- CdI2-type magnesium dibromide, selenium atom occupying a bromine lattice site (Se_{Br}), 1-in-18 doping, with -0.5% equibiaxial strain parallel to (0001): r2SCAN+D3(BJ) (remark: doubtful: it includes the strain energy of another functional's geometry) substitution energy E_sub 2.8 eV
- AlB2-type hafnium diboride, vanadium atom occupying a hafnium lattice site, 1 out of 8: PET-OMAD-S (machine-learned potential) substitution energy E_sub 1.3 eV
- Mo1 Se1 Te1 in No. 187, indium atom occupying a molybdenum lattice site (In_{Mo}) (next to 6 Te), 1 out of 8: LDA (remark: doubtful: it includes the strain energy of another functional's geometry) substitution energy E_sub 2.3 eV
- ordered Sr0.25Ca0.75Mg2 in No. 156, yttrium atom occupying a calcium lattice site (Y_{Ca}) (next to 1 Ca, 12 Mg and 3 Sr), 1 out of 9: vdW-DF substitution energy E_sub 0.3 eV
- fluorite-type cobalt disilicide in No. 225, nickel atom occupying a cobalt lattice site (Ni_{Co}), 1 out of 8: r2SCAN+rVV10 substitution energy E_sub -0.2 eV
- antiperovskite Ca3PbO in No. 221, nitrogen atom occupying an oxygen lattice site (N_{O}), 1 out of 7: PBEsol substitution energy E_sub 3.6 eV
- Mo1 S3 Se1 W1 in No. 8, iron atom occupying a molybdenum lattice site (Fe_{Mo}) (next to 5 S and 1 Se), 1 out of 4: rev-vdW-DF2 substitution energy E_sub 2.7 eV
- Cd1 Sb2 Sn1 in No. 122, gold atom occupying a cadmium lattice site (Au_{Cd}), 1-in-8 doping, with +0.75% equibiaxial strain parallel to (001): PBEsol substitution energy E_sub 0.3 eV
- W in Im-3m, Nb substituting for W, 1 in 32: SCAN (remark: doubtful: it includes the strain energy of another functional's geometry) substitution energy E_sub -0.2 eV
- Br2 I2 In1 Li1 in No. 10, germanium atom occupying an indium lattice site (Ge_{In}), 1 out of 4: PBE+D3(BJ) substitution energy E_sub 1.4 eV
- H1 Na1 O4 Te1 in No. 14, mercury atom occupying a sodium lattice site (Hg_{Na}), 1 out of 4: SevenNet-l3i5 (machine-learned potential) substitution energy E_sub 2.9 eV
- Mg1 Si1 in No. 2, lead atom occupying a magnesium lattice site (Pb_{Mg}) (site 2 of 3), 1 out of 18: PBEsol substitution energy E_sub 1.0 eV
- ordered Sc0.6Al0.4N in No. 12, carbon atom occupying a nitrogen lattice site (C_{N}) (next to 4 Al and 2 Sc), 1 out of 15: PBEsol substitution energy E_sub 4.2 eV
- Ge1 Si5 in No. 119, phosphorus atom occupying a silicon lattice site (P_{Si}) (site 1 of 3), 1 out of 25: PBEsol substitution energy E_sub 0.2 eV
- N1 Zr2 in No. 136, oxygen atom occupying a nitrogen lattice site (O_{N}), 1 out of 8: PBEsol substitution energy E_sub -1.6 eV
- C14 ZrOs2, tungsten atom occupying a zirconium lattice site (W_{Zr}), 1 out of 12: r2SCAN+SOC (remark: doubtful: it includes the strain energy of another functional's geometry) substitution energy E_sub 2.6 eV
- Ag6 Al1 Sn1 in No. 25, cadmium atom occupying a silver lattice site (Cd_{Ag}) (site 4 of 4), 1 out of 24: PBE substitution energy E_sub 0.1 eV
- ordered AlP0.5As0.5 in No. 156, tin atom occupying an aluminum lattice site (Sn_{Al}) (next to 3 As and 1 P), 1 out of 18: rSCAN (remark: doubtful: it includes the strain energy of another functional's geometry) substitution energy E_sub 2.3 eV
- Ga1 In1 O6 Sc2 in No. 146, aluminum atom occupying a gallium lattice site (Al_{Ga}), 1 out of 4: PBEsol substitution energy E_sub -2.8 eV
- ordered Ge0.75Si0.25 in No. 186, antimony atom occupying a silicon lattice site (Sb_{Si}), 1 out of 8: optB86b-vdW (remark: doubtful: it includes the strain energy of another functional's geometry) substitution energy E_sub 0.7 eV
- As1 Cu1 Mg1 in No. 129, carbon atom occupying an arsenic lattice site (C_{As}), 1 out of 8: PET-MAD-S 1.6 (machine-learned potential) substitution energy E_sub 3.3 eV
- Cr1 Mo3 N4 in No. 164, indium atom occupying a chromium lattice site (In_{Cr}), 1 out of 4: PBE (remark: doubtful) substitution energy E_sub 3.9 eV
- ordered Sn0.125Ge0.875 in No. 160, antimony atom occupying a germanium lattice site (Sb_{Ge}) (site 6 of 7), 1 out of 28: r²SCAN substitution energy E_sub 0.7 eV
- ruthenium monoaluminide (RuAl) in No. 123, indium atom occupying an aluminum lattice site (In_{Al}), 1-in-16 doping, with -2.4% equibiaxial strain parallel to (001): PBEsol (remark: doubtful) substitution energy E_sub 2.2 eV